| Crystal | Symmetry | Functional | Shear modulus [GPa] | Young's modulus [GPa] |
|---|---|---|---|---|
| HoBiS3 | Pnma | r²SCAN+rVV10 | 31 | 77 |
| Cs₂Pt₃Se₄ | Fmmm | r²SCAN+rVV10 | 11 | 28 |
| pyrochlore Tl₂Pt₂O₇ | - | r2SCAN | 93 | 242 |
| Pd₂InSe₃ | P3̄m1 | r2SCAN | 22 | 59 |
| K₂MnP₂ | Ibam | r2SCAN | 10 | 26 |
| La₃BiO₆ | Ia3̄ | r2SCAN | 41 | 110 |
| Co16ZnSi15 | Fm-3m | r2SCAN | 90 | 240 |
| BaZrN₂ | P4/nmm | LDA | 41 | 111 |
| Be15RuO16 | Cm | r2SCAN | 137 | 338 |
| Ga₃GeAs₄ | I4̄2m | r²SCAN+rVV10 | 11 | 32 |
| SrInBi₂ | P4/mmm | r²SCAN+rVV10 | 17 | 46 |
| ordered Ge₀.₅Si₀.₅S₂ | I4̄ | r2SCAN | 19 | 46 |
| ordered AlSb₀.₁₂₅As₀.₈₇₅ | F4̄3m | r²SCAN+rVV10 | 43 | 107 |
| K2Bi8Se13 | C2/m | r²SCAN+rVV10 | 18 | 46 |
| hexagonal diplatinum silicide | - | r2SCAN | 30 | 87 |
| Ca10AlTi8TaSi10O50 | P-1 | r2SCAN | 74 | 188 |